DFT results

AlSb (F-43m), at 0.5 GPa / PBEsol / VRH Poisson's ratio: 0.278 / polycrystalline longitudinal sound velocity: 4.719 km/s / isotropic aggregate VS: 2.616 km/s / θD from the mean sound velocity: 282.7 K [expt.: AlSb (F-43m) at ambient pressure: Poisson's ratio 0.26 (polycrystal, 298 K), longitudinal speed of sound 4.85 km/s (298 K), transverse speed of sound 2.84 km/s, Debye temperature 292 K]
cobalt sulfarsenide (P213, #198) / PBEsol / VRH Poisson's ratio: 0.202 / polycrystalline longitudinal sound velocity: 6.922 km/s / isotropic aggregate VS: 4.232 km/s / θD from the mean sound velocity: 579.2 K
LiGaGe (F-43m) / PBEsol / VRH Poisson's ratio: 0.180 / polycrystalline longitudinal sound velocity: 4.927 km/s / isotropic aggregate VS: 3.077 km/s / θD from the mean sound velocity: 389.2 K
inverse perovskite Sc3InN / PBEsol / VRH Poisson's ratio: 0.193 / polycrystalline longitudinal sound velocity: 6.788 km/s / isotropic aggregate VS: 4.188 km/s / θD from the mean sound velocity: 532.2 K